Computed values

r2SCAN meta-GGA predicts that an O atom (bonded to 1 In, 2 Ga and 1 Zn; to 1 In and 2 Ga without the defect; 3.56 Å from the defect) at an O vacancy (charge 0; the missing O was bonded to 3 In and 1 Zn; nearest metals In at 1.7 Å, Zn at 1.7 Å, In at 2.3 Å, In at 2.6 Å and Ga at 3.6 Å) in amorphous InGaZnO4 (a-InGaZnO4) (remark: not checked against measurements; a learned potential made the glass; with the core hole its sign may differ) has an initial-state O 1s binding energy relative to the average for oxygen in the defect-free film of -0.26 eV and an initial-state O 1s core-level binding energy shift relative to the same atom in the defect-free structure of -0.30 eV.